Simulation summary

## reaction Mo(CH3C(CH2)(CH3)N)((CH3)3CN)(N(CH3)2)2* → Mo((CH3)3CN)(N(CH3)2)2* + CH3C(CH2)(CH3)N* on Mo(321)
harmonic transition-state theory on rev-vdW-DF2 results
remark: this method missed its lab check on barriers
log10 of the forward rate constant in s⁻¹ (200 °C): 3.9
log10 of the forward rate constant in s⁻¹ (300 °C): 5.5
log10 of the forward rate constant in s⁻¹ (400 °C): 6.6
log10 of the backward rate constant in s⁻¹ (300 °C, per site at unit coverages): -10.5

## CH3CH + O → CH3C + OH reaction with all species adsorbed on Rh(211)
harmonic transition-state theory on rev-vdW-DF2 results
remark: this method missed its lab check on barriers
log10 of the forward rate constant in s⁻¹ (200 °C, per site at unit coverages): 1.4
log10 of the forward rate constant in s⁻¹ (300 °C, per site at unit coverages): 3.4
log10 of the forward rate constant in s⁻¹ (400 °C, per site at unit coverages): 4.8
log10 of the backward rate constant in s⁻¹ (300 °C, per site at unit coverages): -2.6

## the reaction CNH2* → CNH* + H* on Al-terminated RuAl(100)
harmonic transition-state theory on RPBE//rev-vdW-DF2 results
log10 of the forward rate constant in s⁻¹ (200 °C): 4.7
log10 of the forward rate constant in s⁻¹ (300 °C): 6.2
log10 of the forward rate constant in s⁻¹ (400 °C): 7.2
log10 of the backward rate constant in s⁻¹ (300 °C, per site at unit coverages): 1.3

## HfNCl_ad → HfN_ad + Cl_ad on the (100) facet of HfN terminated by both Hf and N
harmonic transition-state theory on RPBE//rev-vdW-DF2 results
remark: the program warned about an electronic state
log10 of the forward rate constant in s⁻¹ (200 °C): 5.5
log10 of the forward rate constant in s⁻¹ (300 °C): 6.7
log10 of the forward rate constant in s⁻¹ (400 °C): 7.6
log10 of the backward rate constant in s⁻¹ (300 °C, per site at unit coverages): 8.6

## reaction Ti(cyclo[CCHCHCHCH])(N(CH3)2)3* → Ti(N(CH3)2)3* + cyclo[CCHCHCHCH]* on Si-terminated C54-TiSi2(111)
harmonic transition-state theory on RPBE//rev-vdW-DF2 results
remark: the surface itself rearranges; DFT didn't follow the whole path
log10 of the forward rate constant in s⁻¹ (200 °C): 0.9
log10 of the forward rate constant in s⁻¹ (300 °C): 2.9
log10 of the forward rate constant in s⁻¹ (400 °C): 4.3
log10 of the backward rate constant in s⁻¹ (300 °C, per site at unit coverages): 3.6

## Si2H6* → SiH3SiH2* + H* on Ru(0001) precovered with 11.8 Si/nm², surface cell area 1.02 nm²
harmonic transition-state theory on r2SCAN+rVV10//rev-vdW-DF2 results
remark: the same calculation in rev-vdW-DF2 missed its lab check on clean surfaces' barriers; the layer has a lower arrangement that the search missed
log10 of the forward rate constant in s⁻¹ (200 °C): 11.4
log10 of the forward rate constant in s⁻¹ (300 °C): 11.5
log10 of the forward rate constant in s⁻¹ (400 °C): 11.5
log10 of the reaction probability per collision from the gas (300 °C): -0.7

## splitting of chemisorbed Al(CH3)2I into adsorbed Al(CH3)2 and an iodine adatom on Al-terminated Al3Ta(110)
harmonic transition-state theory on rev-vdW-DF2 results
remark: this method missed its lab check on barriers
log10 of the forward rate constant in s⁻¹ (200 °C): 9.3
log10 of the forward rate constant in s⁻¹ (300 °C): 9.8
log10 of the forward rate constant in s⁻¹ (400 °C): 10.1
log10 of the backward rate constant in s⁻¹ (300 °C, per site at unit coverages): 11.2
log10 of the reaction probability per collision from the gas (300 °C): 0.0

## splitting of chemisorbed CH3I into adsorbed CH3 and an iodine adatom on Si-terminated NbSi2(10-12)
harmonic transition-state theory on optB88-vdW//rev-vdW-DF2 results
remark: the same calculation in rev-vdW-DF2 missed its lab check on barriers
log10 of the forward rate constant in s⁻¹ (200 °C): 5.8
log10 of the forward rate constant in s⁻¹ (300 °C): 7.0
log10 of the forward rate constant in s⁻¹ (400 °C): 7.9
log10 of the backward rate constant in s⁻¹ (300 °C, per site at unit coverages): -7.1
log10 of the reaction probability per collision from the gas (300 °C): -2.6